Within r2SCAN meta-GGA, Al in an interstitial position in zinc(II) oxide is found to have a minimum Al–O interatomic distance in charge state +3 of 1.75 angstrom.
Within DD-RSH-CAM, Al in an interstitial position in ferroelectric lithium metatantalate (remark: the guest may have taken a host atom's site; this charge state isn't settled) is found to have a minimum Al–O interatomic distance in charge state +3 of 1.89 angstrom and a minimum Al–O interatomic distance in charge state +2 of 1.85 angstrom.
Al in an interstitial position in lead zirconate titanate 50/50 in No. 160 was studied in r2SCAN meta-GGA, where its minimum Al–O interatomic distance in charge state +3 equals 1.82 angstrom and its minimum Al–O interatomic distance in charge state +1 equals 1.84 angstrom.
Al incorporated on the Ga sublattice in α-gallia in No. 167 was studied in r2SCAN meta-GGA, where its minimum Al–O interatomic distance in charge state +1 equals 1.85 angstrom and its Al off-site displacement, q = +1 equals 0.17 angstrom.
Within HSE06 hybrid DFT, Al in an interstitial position in ordered Hf₀.₅Zr₀.₅O₂ in No. 4 (an ordered alloy) is found to have a minimum Al–O interatomic distance in charge state +3 of 1.80 angstrom, a minimum Al–O interatomic distance in charge state +2 of 1.83 angstrom, a minimum Al–O interatomic distance in charge state +1 of 1.80 angstrom, a minimum Al–O interatomic distance in charge state 0 of 1.81 angstrom and a minimum Al–O interatomic distance in charge state -1 of 1.83 angstrom.
Al incorporated on the Sn sublattice in rutile stannic oxide in No. 136 was studied in DD-RSH-CAM (remark: this charge state isn't settled), where its minimum Al–O interatomic distance in charge state +3 equals 1.74 angstrom and its Al off-site displacement, q = +3 equals 0.60 angstrom.
Al in an interstitial position in hafnium orthosilicate in No. 141 was studied in DD-RSH-CAM (remark: the guest may have taken a host atom's site), where its minimum Al–O interatomic distance in charge state -1 equals 1.67 angstrom and its minimum Al–O interatomic distance in charge state -3 equals 1.70 angstrom.
Interstitial Al in ferroelectric LiNbO3 in R3c was studied in DD-RSH-CAM (remark: the guest may have taken a host atom's site), where its minimum Al–O interatomic distance in charge state +3 equals 1.91 angstrom, its minimum Al–O interatomic distance in charge state +2 equals 1.91 angstrom and its minimum Al–O interatomic distance in charge state +1 equals 1.81 angstrom.
Al incorporated on the Dy sublattice in dysprosium(III) oxide in No. 206 (on the 8a site with 6 O neighbours at a mean 2.28 Å) was studied in HSE06 hybrid DFT, where its minimum Al–O interatomic distance in charge state 0 equals 2.02 angstrom and its Al off-site displacement, q = 0 equals 0.01 angstrom.